DFT results

r²SCAN gives RuPd2NiSi4 (Pm) (-0.5% uniaxial strain along [010]) a lattice constant a of 5.577 Å, a lattice constant b of 3.133 Å, a lattice constant c of 6.257 Å, a density of 7.366 g/cm³, a mean distance to the nearest neighbour of 2.380 Å and a shortest distance from Ru to its first shell of neighbours of 2.422 Å.